Simulation summary

Calculations on Ta at the Σ11 (113)[1-10] symmetric tilt grain boundary of fcc Rh (one solute atom per 0.84 nm²) with PBEsol (remark: the same calculation in r2SCAN missed its lab check) yield a solute segregation energy to the lowest-energy site from a substitutional site in bulk Rh (negative if bound) of -0.04 eV.